Relaxed structures from a DFT study of Zn on Ga's site at the perfect screw dislocation in GaAs (F-43m)

They can include metastable forms and reference structures, such as a clean host or a free molecule. Learned potentials proposed many of the starting structures, and made any amorphous part.

The defect in the dipole's cell (As288Ga287Zn, charge -1), relaxed in r2SCAN:
576
Lattice="21.2493 -19.6576 2.0034 20.655 19.6576 -2.0062 0 0 16.0337" pbc="T T T"
Ga 30.105 10.234 -0.97
As 27.775 9.468 -0.753
Ga 13.84 6.893 -0.676
As 13.843 9.344 -0.744
As 25.467 6.18 -0.562
Ga 16.155 10.18 -0.595
Ga 23.125 10.26 -0.565
As 16.151 12.634 -0.558
Ga 25.429 13.559 -0.591
As 18.513 6.123 -0.503
Ga 20.824 6.963 -0.486
As 20.811 9.419 -0.527
As 23.114 12.718 -0.504
Ga 18.458 13.475 -0.471
Ga 18.543 3.67 -0.36
As 18.437 15.928 -0.322
Ga 20.734 16.782 -0.293
Ga 40.721 0.397 0.031
As 20.659 19.232 -0.027
Ga 5.787 0.486 0.112
Ga 30.004 0.537 0.341
Ga 14.122 -2.954 0.38
As 5.687 2.925 0.384
Ga 35.972 3.602 0.438
Ga 28.01 -2.839 0.492
As 33.668 2.728 0.613
Ga 8.002 3.701 0.617
As 11.852 -3.881 0.692
As 8.009 6.166 0.73
As 30.404 -6.941 0.832
Ga 11.81 -6.296 0.773
Ga 31.286 6.954 0.909
As 10.336 9.409 0.978
As 31.29 9.414 0.985
As 9.459 -6.968 1.121
Ga 10.329 6.95 1.059
Ga 32.715 -6.12 1.186
As 28.94 6.254 1.217
Ga 12.666 10.19 1.209
As 32.663 -3.668 1.31
As 12.728 2.786 1.329
Ga 28.952 3.83 1.29
Ga 26.616 10.281 1.295
As 15.019 6.091 1.374
As 17.325 9.378 1.427
As 24.297 9.454 1.423
As 26.616 12.743 1.365
Ga 14.972 13.456 1.43
Ga 7.039 -2.765 1.529
Ga 15.033 3.635 1.52
As 21.993 6.154 1.526
Ga 17.334 6.923 1.476
Ga 24.305 6.997 1.451
Ga 19.637 10.217 1.478
As 19.624 12.672 1.528
Ga 21.933 13.514 1.525
As 4.739 -3.638 1.587
Ga 34.988 -2.95 1.578
As 26.664 2.903 1.578
As 10.712 -0.566 1.659
As 19.714 2.849 1.681
Ga 22.018 3.697 1.666
As 21.898 15.967 1.683
As 34.867 -0.498 1.929
Ga 12.946 0.372 1.916
Ga 26.618 0.432 1.898
As 17.505 -0.454 2.022
As 24.345 -0.4 1.981
Ga 2.279 0.439 2.006
Ga 19.799 0.401 1.968
Ga 37.19 0.362 2.015
As 6.956 -0.33 2.096
As 20.003 -16.809 2.296
Ga 22.304 -15.955 2.309
As 22.194 -3.693 2.282
Ga 17.57 -2.905 2.272
Ga 24.5 -2.843 2.317
As 22.28 -13.501 2.444
As 19.919 -6.99 2.439
Ga 22.231 -6.146 2.44
As 15.269 -3.751 2.401
As 37.162 2.808 2.394
Ga 4.532 3.735 2.406
Ga 17.621 -12.747 2.494
Ga 24.591 -12.662 2.515
As 17.617 -10.287 2.543
As 24.589 -10.206 2.542
Ga 19.93 -9.446 2.49
Ga 15.279 -6.205 2.538
As 15.306 -13.588 2.595
As 26.905 -6.909 2.594
As 29.272 -3.609 2.564
Ga 10.611 -2.912 2.612
Ga 26.901 -9.358 2.673
As 9.175 3.016 2.719
Ga 12.964 -9.476 2.761
As 12.968 -7.026 2.773
Ga 29.224 -6.057 2.758
Ga 32.476 3.637 2.755
As 32.476 6.105 2.84
Ga 30.061 0.611 2.956
Ga 30.111 10.249 3.041
Ga 9.075 0.612 3.066
As 11.523 6.112 3.133
As 33.912 -7.022 3.198
Ga 8.288 -6.098 3.189
Ga 11.524 3.646 3.227
As 30.124 3.023 3.253
Ga 13.843 6.922 3.334
Ga 27.783 7.009 3.278
As 13.832 9.381 3.265
As 27.783 9.466 3.272
As 8.314 -3.627 3.362
Zn 31.555 -2.907 3.364
As 25.469 6.186 3.449
Ga 16.151 10.193 3.413
Ga 23.122 10.253 3.443
As 16.142 12.648 3.448
Ga 25.425 13.55 3.41
As 18.506 6.111 3.504
Ga 20.818 6.956 3.52
As 20.809 9.412 3.479
As 23.113 12.709 3.501
Ga 18.451 13.484 3.54
As 36.209 -3.75 3.569
As 16.22 2.81 3.584
Ga 18.532 3.656 3.649
Ga 25.494 3.729 3.566
Ga 38.507 -2.91 3.697
Ga 3.542 -2.832 3.65
As 23.189 2.886 3.689
As 18.423 15.94 3.688
Ga 20.722 16.79 3.72
As 27.915 -0.333 3.877
As 38.448 -0.457 3.952
As 3.385 -0.393 3.992
As 20.963 -0.425 3.996
Ga 16.266 0.371 3.965
Ga 23.244 0.435 3.966
Ga 40.738 0.4 4.004
As 20.633 19.24 3.997
As 13.937 -0.481 4.067
Ga 5.651 0.443 4.076
Ga 33.857 0.364 4.084
As 23.479 -16.77 4.288
Ga 18.817 -16.004 4.332
As 18.737 -3.727 4.29
Ga 21.038 -2.874 4.258
Ga 18.761 -6.181 4.437
As 25.69 -3.637 4.385
Ga 14.078 -2.925 4.387
Ga 28.004 -2.782 4.403
As 31.655 -0.594 4.362
As 5.709 2.91 4.393
As 18.797 -13.545 4.476
As 25.762 -13.47 4.525
Ga 21.109 -12.699 4.457
As 21.103 -10.242 4.496
Ga 23.418 -9.399 4.53
As 16.452 -7.021 4.527
As 23.41 -6.942 4.469
Ga 35.98 3.635 4.462
Ga 14.144 -12.762 4.645
Ga 16.455 -9.476 4.564
Ga 25.727 -6.095 4.553
Ga 28.076 -12.645 4.695
As 14.144 -10.309 4.714
As 28.079 -10.194 4.698
As 11.744 -3.66 4.678
As 33.682 2.79 4.656
Ga 7.997 3.838 4.677
As 30.418 -6.944 4.828
Ga 11.758 -6.146 4.774
As 7.988 6.26 4.753
Ga 30.404 -9.396 4.925
Ga 31.283 6.939 4.911
As 10.34 9.421 4.984
As 31.287 9.402 4.987
As 9.45 -6.944 5.138
Ga 10.334 6.965 5.064
Ga 32.774 -6.26 5.208
As 28.961 6.165 5.242
As 32.814 -3.861 5.26
Ga 12.669 10.185 5.255
Ga 26.604 10.289 5.3
As 12.721 2.736 5.367
Ga 28.96 3.697 5.356
As 15.014 6.073 5.377
As 17.325 9.374 5.429
As 24.293 9.448 5.432
As 26.6 12.742 5.377
Ga 7.059 -2.808 5.502
Ga 15.03 3.609 5.535
As 21.988 6.155 5.534
Ga 17.33 6.916 5.483
Ga 24.3 6.991 5.461
Ga 19.638 10.216 5.483
As 19.63 12.673 5.531
Ga 14.981 13.447 5.456
Ga 21.941 13.519 5.529
As 4.746 -3.654 5.586
Ga 35.059 -2.974 5.607
As 26.644 2.92 5.589
Ga 9.04 0.559 5.672
As 19.713 2.849 5.685
Ga 22.018 3.7 5.67
As 21.911 15.975 5.682
As 35.136 -0.514 5.941
Ga 19.783 0.399 5.944
Ga 26.75 0.476 5.857
As 17.499 -0.462 5.969
As 6.832 -0.387 6.025
As 24.441 -0.381 5.986
Ga 37.369 0.372 6.024
Ga 12.851 0.331 6.131
Ga 2.272 0.439 6.051
As 20.004 -16.81 6.298
Ga 22.305 -15.96 6.311
As 22.208 -3.682 6.3
Ga 17.561 -2.909 6.266
Ga 24.514 -2.826 6.334
As 22.285 -13.504 6.45
As 15.261 -3.76 6.382
As 37.193 2.81 6.393
Ga 4.528 3.733 6.388
Ga 17.628 -12.732 6.505
Ga 24.596 -12.66 6.523
As 24.59 -10.206 6.549
Ga 19.936 -9.436 6.502
As 19.927 -6.981 6.453
Ga 15.276 -6.214 6.532
Ga 22.24 -6.137 6.452
As 15.317 -13.564 6.616
As 17.623 -10.275 6.557
As 26.905 -6.922 6.597
As 29.236 -3.644 6.567
Ga 12.96 -9.482 6.734
Ga 26.91 -9.378 6.673
As 12.958 -7.026 6.72
As 9.17 2.872 6.651
Ga 29.23 -6.098 6.761
Ga 10.608 -3.013 6.825
Ga 32.437 3.641 6.788
As 31.652 -0.587 6.923
As 32.459 6.107 6.856
Ga 30.106 10.234 7.048
Ga 31.589 -3.023 7.146
As 10.696 -0.587 7.082
As 11.508 6.105 7.135
Ga 8.267 -6.106 7.21
Ga 11.48 3.644 7.201
As 33.918 -7.027 7.27
As 30.126 2.87 7.34
Ga 13.842 6.887 7.341
Ga 27.774 7.02 7.254
As 13.847 9.337 7.272
As 27.775 9.467 7.264
As 8.271 -3.648 7.403
Ga 16.159 10.177 7.422
Ga 25.429 13.559 7.426
As 18.513 6.122 7.513
As 25.467 6.18 7.456
Ga 20.824 6.963 7.531
As 20.812 9.419 7.489
Ga 23.126 10.26 7.451
As 16.158 12.63 7.459
As 23.115 12.718 7.512
Ga 18.464 13.474 7.547
As 36.226 -3.76 7.614
As 16.244 2.815 7.599
Ga 25.488 3.723 7.602
Ga 38.516 -2.91 7.727
Ga 3.559 -2.824 7.651
As 23.179 2.886 7.695
Ga 18.544 3.67 7.656
As 18.445 15.928 7.697
Ga 20.74 16.783 7.725
Ga 33.803 0.321 7.864
Ga 23.233 0.434 7.94
As 38.449 -0.461 8.024
As 3.484 -0.38 8.005
As 20.935 -0.42 7.989
As 27.789 -0.39 7.964
Ga 16.429 0.38 7.968
Ga 40.727 0.401 8.046
As 20.661 19.233 7.99
As 14.187 -0.503 8.055
Ga 5.787 0.486 8.129
As 23.472 -16.767 8.3
Ga 18.833 -15.99 8.341
As 18.721 -3.72 8.296
Ga 21.025 -2.869 8.263
Ga 29.999 0.551 8.327
Ga 18.751 -6.176 8.445
As 25.704 -3.655 8.395
Ga 14.121 -2.954 8.396
As 5.687 2.925 8.4
As 18.808 -13.537 8.483
As 25.764 -13.469 8.537
Ga 21.117 -12.695 8.463
As 21.108 -10.241 8.504
Ga 23.422 -9.4 8.539
As 16.439 -7.014 8.537
As 23.413 -6.946 8.479
Ga 28.026 -2.815 8.47
Ga 35.976 3.606 8.453
Ga 16.445 -9.471 8.574
Ga 25.731 -6.108 8.562
As 33.672 2.733 8.628
Ga 8.003 3.7 8.634
Ga 14.129 -12.747 8.658
Ga 28.072 -12.625 8.739
As 14.124 -10.283 8.723
As 28.079 -10.177 8.725
As 11.852 -3.881 8.709
As 8.009 6.165 8.746
As 30.407 -6.941 8.844
Ga 11.81 -6.296 8.79
Ga 30.413 -9.402 8.94
Ga 31.287 6.954 8.927
As 10.337 9.403 8.995
As 31.29 9.414 9.002
As 9.459 -6.968 9.137
Ga 10.331 6.944 9.076
Ga 32.718 -6.143 9.213
As 28.941 6.253 9.237
Ga 12.669 10.174 9.225
As 32.7 -3.66 9.31
As 12.728 2.785 9.345
Ga 28.955 3.829 9.315
Ga 26.616 10.281 9.312
As 15.021 6.087 9.391
As 17.328 9.375 9.444
As 24.297 9.453 9.44
As 26.616 12.743 9.382
Ga 14.983 13.447 9.448
Ga 7.039 -2.765 9.545
Ga 15.033 3.631 9.537
As 21.993 6.154 9.543
Ga 17.335 6.92 9.493
Ga 24.305 6.996 9.468
Ga 19.639 10.216 9.494
As 19.628 12.67 9.546
Ga 21.935 13.514 9.542
As 4.739 -3.638 9.603
Ga 35.032 -2.931 9.604
As 26.666 2.903 9.597
As 10.711 -0.566 9.675
As 19.713 2.849 9.698
Ga 22.018 3.697 9.684
As 21.902 15.967 9.7
As 34.888 -0.484 9.93
Ga 12.946 0.371 9.933
Ga 26.613 0.431 9.917
As 17.504 -0.453 10.039
As 24.342 -0.398 9.999
Ga 2.282 0.44 10.023
Ga 19.799 0.402 9.985
Ga 37.212 0.37 10.028
As 6.956 -0.33 10.113
As 20.006 -16.806 10.312
Ga 22.308 -15.952 10.325
As 22.199 -3.692 10.299
Ga 17.569 -2.904 10.288
Ga 24.505 -2.84 10.335
As 15.267 -3.751 10.418
As 37.167 2.813 10.409
Ga 4.532 3.734 10.423
As 22.284 -13.497 10.461
Ga 17.623 -12.744 10.51
Ga 24.595 -12.659 10.532
Ga 19.932 -9.444 10.507
As 19.922 -6.988 10.455
Ga 22.233 -6.144 10.457
As 15.308 -13.585 10.611
As 17.618 -10.285 10.56
As 24.594 -10.201 10.56
As 26.913 -6.901 10.615
Ga 15.278 -6.205 10.554
As 29.269 -3.624 10.619
Ga 10.611 -2.912 10.629
Ga 26.909 -9.356 10.69
As 9.175 3.015 10.736
Ga 12.964 -9.476 10.778
As 12.967 -7.026 10.79
Ga 29.248 -6.093 10.792
Ga 32.477 3.633 10.765
Ga 30.03 0.602 10.923
As 32.475 6.101 10.858
Ga 9.075 0.61 11.083
Ga 30.11 10.249 11.059
As 33.922 -7.035 11.214
Ga 8.288 -6.098 11.206
Ga 11.524 3.644 11.244
As 11.523 6.109 11.15
As 30.128 3.008 11.276
Ga 27.782 7.009 11.296
As 13.834 9.375 11.282
As 27.783 9.466 11.289
As 8.314 -3.627 11.379
Ga 31.571 -2.915 11.373
Ga 13.844 6.916 11.351
Ga 16.154 10.189 11.429
Ga 25.426 13.55 11.427
As 18.506 6.111 11.522
As 25.468 6.185 11.467
Ga 20.818 6.955 11.537
As 20.81 9.411 11.497
Ga 23.122 10.252 11.46
As 16.146 12.643 11.467
As 23.114 12.708 11.519
As 36.223 -3.757 11.59
As 16.22 2.809 11.602
Ga 25.494 3.728 11.586
Ga 18.455 13.482 11.556
Ga 38.521 -2.909 11.717
Ga 3.544 -2.832 11.667
As 23.188 2.886 11.706
Ga 18.532 3.655 11.666
As 18.428 15.937 11.707
Ga 20.726 16.789 11.737
As 27.912 -0.338 11.9
As 38.453 -0.457 11.97
As 3.385 -0.393 12.01
As 20.962 -0.424 12.013
Ga 16.266 0.371 11.982
Ga 23.243 0.436 11.987
Ga 40.743 0.4 12.022
As 20.632 19.238 12.016
As 13.937 -0.482 12.084
Ga 5.652 0.442 12.093
Ga 33.894 0.36 12.083
As 23.48 -16.77 12.305
Ga 18.822 -16.001 12.348
As 18.735 -3.727 12.305
Ga 21.036 -2.874 12.274
As 31.661 -0.572 12.34
As 25.695 -3.638 12.402
Ga 14.077 -2.926 12.404
As 5.708 2.91 12.411
As 18.799 -13.543 12.492
As 25.761 -13.471 12.542
Ga 21.111 -12.698 12.474
As 21.104 -10.241 12.513
Ga 23.419 -9.398 12.547
As 16.451 -7.022 12.544
As 23.411 -6.941 12.486
Ga 18.76 -6.181 12.453
Ga 28.006 -2.777 12.469
Ga 35.979 3.628 12.479
Ga 16.455 -9.477 12.581
Ga 25.729 -6.097 12.575
Ga 14.143 -12.764 12.662
Ga 28.075 -12.649 12.712
As 14.144 -10.311 12.731
As 28.077 -10.199 12.718
As 11.743 -3.661 12.695
As 33.677 2.78 12.668
Ga 7.996 3.837 12.694
Ga 11.758 -6.146 12.791
As 7.987 6.257 12.77
Ga 30.404 -9.418 12.948
As 30.413 -6.966 12.862
Ga 31.281 6.936 12.928
As 10.339 9.415 13.007
As 31.286 9.4 13.004
Ga 10.334 6.96 13.083
As 9.45 -6.944 13.155
Ga 32.768 -6.299 13.214
As 32.803 -3.886 13.287
As 28.961 6.161 13.259
Ga 12.668 10.183 13.266
Ga 26.603 10.29 13.317
As 12.721 2.736 13.384
Ga 28.96 3.692 13.377
As 15.014 6.073 13.396
As 17.324 9.374 13.448
As 24.292 9.448 13.449
As 26.599 12.742 13.394
Ga 7.06 -2.807 13.52
Ga 17.329 6.916 13.501
Ga 24.299 6.991 13.478
Ga 19.638 10.215 13.5
As 19.63 12.672 13.549
Ga 14.978 13.445 13.469
Ga 21.94 13.518 13.546
As 4.747 -3.654 13.603
Ga 35.072 -2.965 13.613
As 26.644 2.917 13.608
Ga 15.03 3.609 13.553
As 21.988 6.155 13.551
Ga 9.04 0.559 13.69
As 19.712 2.849 13.703
Ga 22.017 3.7 13.687
As 21.911 15.975 13.701
Ga 26.755 0.473 13.892
As 17.499 -0.462 13.986
As 35.133 -0.513 13.961
As 6.832 -0.387 14.043
As 24.443 -0.382 14.004
Ga 19.782 0.399 13.962
Ga 37.373 0.369 14.042
Ga 12.851 0.331 14.148
Ga 2.272 0.439 14.069
As 20.005 -16.81 14.316
Ga 22.306 -15.96 14.328
As 22.205 -3.684 14.312
Ga 17.56 -2.91 14.282
As 15.26 -3.761 14.399
Ga 24.509 -2.828 14.35
As 37.191 2.806 14.411
Ga 4.528 3.731 14.405
As 22.285 -13.505 14.467
Ga 17.626 -12.736 14.522
Ga 24.596 -12.661 14.541
Ga 19.934 -9.439 14.518
As 19.925 -6.983 14.468
Ga 15.275 -6.215 14.549
Ga 22.237 -6.139 14.468
As 15.313 -13.57 14.632
As 17.621 -10.278 14.573
As 24.588 -10.208 14.567
As 26.901 -6.927 14.618
As 29.226 -3.648 14.605
Ga 26.907 -9.382 14.694
As 12.957 -7.027 14.737
As 9.17 2.872 14.668
Ga 12.959 -9.483 14.751
Ga 29.224 -6.104 14.794
Ga 10.609 -3.013 14.842
Ga 32.428 3.635 14.811
As 31.645 -0.608 14.936
As 32.457 6.103 14.872
As 10.696 -0.588 15.099
Ga 8.267 -6.105 15.228
Ga 31.584 -3.042 15.196
Ga 11.48 3.644 15.219
As 11.508 6.105 15.154
As 33.913 -7.03 15.284
Ga 27.773 7.02 15.269
As 8.271 -3.648 15.42
As 30.123 2.854 15.357
As 36.216 -3.762 15.627
As 16.243 2.816 15.617
Ga 25.486 3.723 15.619
Ga 38.508 -2.913 15.739
Ga 3.559 -2.825 15.669
As 23.179 2.885 15.711
Ga 33.794 0.311 15.892
As 38.441 -0.465 16.046
As 3.484 -0.381 16.022
As 20.935 -0.421 16.006
As 27.795 -0.406 15.988
Ga 16.429 0.38 15.986
Ga 23.234 0.433 15.959
As 14.187 -0.503 16.072
As 23.471 -16.768 16.318
As 18.721 -3.722 16.312
Ga 21.024 -2.871 16.278
Ga 18.832 -15.993 16.358
As 25.687 -3.66 16.403
As 18.805 -13.54 16.5
Ga 21.114 -12.698 16.48
As 21.104 -10.244 16.52
As 23.406 -6.95 16.495
Ga 18.75 -6.177 16.461
As 25.762 -13.471 16.554
Ga 16.444 -9.473 16.591
Ga 23.417 -9.403 16.557
As 16.438 -7.015 16.554
Ga 25.72 -6.111 16.581
Ga 14.128 -12.751 16.675
As 14.122 -10.286 16.74
As 28.076 -10.18 16.743
Ga 28.07 -12.627 16.756
Ga 30.408 -9.398 16.959
